Simulation summary

Task: estimate the r2SCAN+rVV10 result for CaB2O4(101)/BiF3(010).
Answer: work of separation per unit area 0.82 J/m², closest atomic contact across the interface 1.60 Å and interfacial dipole -0.77 eV

Q: What does r2SCAN+rVV10 give for Ni(111) on Ti-ended CaTiO3(010) (orthorhombic perovskite structure) (remark: this method failed a lab check: a work of adhesion's change between two substrates)?
A: The interface separation energy is 1.65 J/m², the W_adh (upper limit 2 × metal surface energy) is 1.65 J/m² and the Young's contact angle is 109 °.